DFT results

compound & symmetry & method & result \\
\hline
MgZrPdAu & F-43m, No. 216 & r2SCAN & N(EF) with SOC 0.60 per eV per atom \\
Ca2Ir2ZnAl & Ibam, No. 72 & r2SCAN & N(EF) with SOC 0.28 per eV per atom; binding energy per atom relative to free atoms (SOC included) 4.20 eV per atom \\
Pr3Au6Sn5 & Pmmn, No. 59 & r2SCAN & N(EF) with SOC 0.36 per eV per atom \\
Li6U2ZrN6 & P-31m, No. 162 & r2SCAN & N(EF) with SOC 0.39 per eV per atom \\
CaScZrPt2 & I-4m2, No. 119 & r2SCAN & N(EF) with SOC 0.75 per eV per atom; binding energy per atom relative to free atoms (SOC included) 5.39 eV per atom \\
Pd3Pt2In & P21/m, No. 11 & r2SCAN & N(EF) with SOC 0.81 per eV per atom \\
Ag2Au & I4/mmm, No. 139 & r2SCAN & N(EF) with SOC 0.25 per eV per atom \\
Hf3Ni2Rh & Cmmm, No. 65 & r2SCAN & N(EF) with SOC 0.62 per eV per atom; binding energy per atom relative to free atoms (SOC included) 5.97 eV per atom \\